Simulation summary

tetragonal V₂FeNi₃ in No. 123, on the lattice of Mn2FeNi3 by HSE06 => calculated band gap 0.00 eV
tetragonal Pb₂Cd₂SnS₅ in No. 107, +1% biaxial strain in the (110) plane by HSE06 => calculated band gap 0.74 eV